First-principles data

crystal  space group  case  method  result
Zn3PbSSe3  P3m1  lattice fixed to that of PbCd3SSe3  HSE06  computed energy gap 1.74 eV
Fe2ReSi3  Cmmm  -  LDA  net magnetization 0.49 μ_B/atom
TaLu6O12  R-3  (0001) biaxial strain, ε = -2%  r2SCAN  volume 12.5 Å^3/atom
Co4V3TaSi4  Pm  -  M11-L  computed energy gap 0.00 eV